First-principles data

When a metal with a share of the trapped electrons at an O vacancy holding one H (charge -1; with two electrons trapped on metals) in amorphous InGaZnO4 of low density (5.24 g/cm³) is calculated with r2SCAN (remark: such values missed their lab check; a learned potential made the glass; some sites may ionize in a larger cell; most sites are probably less stable than at charge +1), the mean absolute ⁶⁷Zn quadrupolar coupling constant C_Q over 8 sites where that atom is Zn is 22.4 MHz, the 8-site minimum of the magnitude of C_Q = eQV_zz/h for Zn-67 where the atom in question is Zn is 9.0 MHz, the largest absolute ⁶⁷Zn NQCC (C_Q) of 8 sites with Zn in that position is 46.0 MHz, the SD (1σ) of abs(C_Q) for ⁶⁷Zn over 8 Zn sites is 12.8 MHz, the average magnitude of C_Q(⁷¹Ga) over 7 such Ga sites is 22.0 MHz and the smallest absolute ⁷¹Ga NQCC (C_Q) across 7 sites where that atom is Ga is 8.0 MHz.